compound & system & theory & remark & thermochemical threshold at 0 K [eV] \\
\hline
loss of F⁻ from SnF3(OH) on gas-phase electron attachment to leave neutral SnF2(OH) & - & PBE0-D3(BJ)//ωB97X-D3(BJ) & not checked against measurements & 1.23 \\
gas-phase dissociative electron attachment e⁻ + Si(NMe2) → Si⁻ + NMe2 & - & B2GP-PLYP-D3(BJ)//ωB97X-D3(BJ) & not checked against measurements & 2.68 \\
gas-phase dissociative electron attachment e⁻ + Co(CO)(NO)(NCMe) → Co(CO)(NCMe) + NO⁻ & NCMe: acetonitrile & PBE0-D3(BJ)//ωB97X-D3(BJ) & not checked against measurements; the double hybrid and the other functionals disagree & 1.50 \\
gas-phase dissociative ionization e⁻ + GaEtCl2 → GaCl2⁺ + C2H5 + 2 e⁻ & - & r2SCAN-D4//ωB97X-D3(BJ) & not checked against measurements & 11.04 \\
gas-phase ion-pair formation e⁻ + SnH2(thf) → SnH(thf)⁺ + H⁻ + e⁻ & thf: tetrahydrofuran & B2GP-PLYP-D3(BJ)//ωB97X-D3(BJ) & not checked against measurements & 7.82 \\
dissociative ionization of gaseous AuI by electron impact to form Au⁺ + I + 2 e⁻ & - & r2SCAN-D4//ωB97X-D3(BJ) & not checked against measurements; includes a large, rough spin-orbit shift & 12.04 \\
gas-phase dissociative electron attachment e⁻ + Si(NH2)(NMe2)3 → Si(NMe2)3 + NH2⁻ & - & ωB97M-V//ωB97X-D3(BJ) & not checked against measurements & 4.16 \\
gas-phase dissociative electron attachment e⁻ + C6H5Br → C6H4Br (SMILES Brc1[c]cccc1) + H⁻ & parent molecule: bromobenzene & r2SCAN-D4//ωB97X-D3(BJ) & not checked against measurements & 3.94 \\
gas-phase DEA pathway from Hf(SH)4 to the fragment anion SH⁻ and its neutral counterpart Hf(SH)3 & - & ωB97M-V//ωB97X-D3(BJ) & not checked against measurements & 1.86 \\
the gas-phase ion-pair formation e⁻ + WF5(NEtMe) → WF4(NEtMe)⁺ + F⁻ + e⁻ & - & B2GP-PLYP-D3(BJ)//ωB97X-D3(BJ) & not checked against measurements & 8.74 \\
gas-phase reaction e + Si(OSiH3) → Si⁺ + SiH3O + 2e & - & ωB97M-V//ωB97X-D3(BJ) & not checked against measurements & 13.12 \\
gas-phase dissociative electron attachment e⁻ + PhCN → Ph + CN⁻ & parent molecule: benzonitrile & ωB97M-V//ωB97X-D3(BJ) & not checked against measurements & 1.84 \\
gas-phase dissociative ionization e⁻ + NbCl4(NHMe) → NbCl3(NHMe) + Cl⁺ + 2 e⁻ & - & ωB97M-V//ωB97X-D3(BJ) & not checked against measurements & 15.90 \\
gas-phase dissociative ionization e⁻ + NEtMe → CH3NCHCH3⁺ + H + 2 e⁻ & parent molecule: ethylmethylaminyl radical & r2SCAN-D4//ωB97X-D3(BJ) & not checked against measurements & 9.83 \\
gas-phase ion-pair formation e⁻ + AlPhCl2 → AlPhCl⁺ + Cl⁻ + e⁻ & - & r2SCAN-D4//ωB97X-D3(BJ) & not checked against measurements & 8.38 \\
gas-phase dissociative ionization e⁻ + InH(NEtMe) → InH + NEtMe⁺ (rearranged) + 2 e⁻ & - & r2SCAN-D4//ωB97X-D3(BJ) & not checked against measurements & 6.47 \\
gas-phase dissociative ionization e⁻ + SiCpMe → SiCp + CH3⁺ + 2 e⁻ & - & r2SCAN-D4//ωB97X-D3(BJ) & not checked against measurements & 12.84 \\
the gas-phase dissociative ionization e⁻ + IrHCl3 → IrCl3⁺ + H + 2 e⁻ & - & r2SCAN-D4//ωB97X-D3(BJ) & not checked against measurements; a ground state's spin is unsure & 11.86 \\
gas-phase dissociative ionization e⁻ + GeCl3(OtBu) → GeCl3⁺ + OtBu + 2 e⁻ & - & r2SCAN-D4//ωB97X-D3(BJ) & not checked against measurements & 12.02 \\
the gas-phase dissociative ionization e⁻ + NHCl → NCl⁺ + H + 2 e⁻ & - & PBE0-D3(BJ)//ωB97X-D3(BJ) & not checked against measurements & 14.22 \\
gas-phase dissociative ionization e⁻ + dmamp → (CH3)2NCH2C(O)CH3 + CH3⁺ + 2 e⁻ & parent molecule: 1-dimethylamino-2-methyl-2-propoxyl radical & r2SCAN-D4//ωB97X-D3(BJ) & not checked against measurements & 10.48 \\
gas-phase dissociative electron attachment e⁻ + VMe4 → VMe3 + CH3⁻ & - & B2GP-PLYP-D3(BJ)//ωB97X-D3(BJ) & not checked against measurements & 2.39 \\
the gas-phase dissociative electron attachment e⁻ + Si(SiMe3)F3 → SiF3⁻ + SiMe3 & - & B2GP-PLYP-D3(BJ)//ωB97X-D3(BJ) & not checked against measurements & 1.39 \\
dipolar dissociation (DD) channel e⁻ + InFBr → F⁻ + [InBr]⁺ + e⁻ (gas phase) & - & PBE0-D3(BJ)//ωB97X-D3(BJ) & not checked against measurements & 8.65 \\
gas-phase dissociative ionization e⁻ + ZrCl3(NEtMe) → ZrCl2(NEtMe) + Cl⁺ + 2 e⁻ & - & ωB97M-V//ωB97X-D3(BJ) & not checked against measurements & 18.01 \\
gas-phase EI fragmentation SiCl2(CO) + e⁻ → [SiCl(CO)]⁺ + Cl + 2e⁻ & - & ωB97M-V//ωB97X-D3(BJ) & not checked against measurements & 11.26 \\
dissociative attachment process e + SiF(OH)3 → F + Si(OH)3⁻ in the gas phase & - & r2SCAN-D4//ωB97X-D3(BJ) & not checked against measurements & 5.75 \\
the gas-phase dissociative ionization e⁻ + Si(OH)(OEt) → Si(OEt) + OH⁺ + 2 e⁻ & - & CCSD(T)//ωB97X-D3(BJ) & not checked against measurements & 18.26 \\
the gas-phase dissociative ionization e⁻ + TiCp(NMe2) → Ti(NMe2)⁺ + Cp + 2 e⁻ & - & r2SCAN-D4//ωB97X-D3(BJ) & not checked against measurements & 10.06 \\
dissociative attachment process e + CF3Cl → Cl + CF3⁻ in the gas phase & - & B2GP-PLYP-D3(BJ)//ωB97X-D3(BJ) & not checked against measurements & 1.89 \\
dissociative ionization of gaseous SiF by electron impact to form Si⁺ + F + 2 e⁻ & - & ωB97M-V//ωB97X-D3(BJ) & not checked against measurements & 14.03 \\
gas-phase dissociative ionization e⁻ + Se(NH2)(NEtMe) → Se(NEtMe) + NH2⁺ + 2 e⁻ & - & PBE0-D3(BJ)//ωB97X-D3(BJ) & not checked against measurements & 13.22 \\